Computed values

ordered In<sub>0.5</sub>Ga<sub>0.5</sub>O(11-20) slab in R-3m, 6.0 Å thick film by HISS (remark: doubtful: it includes the strain energy of another functional's geometry) -> surface energy σ 1.3 J/m²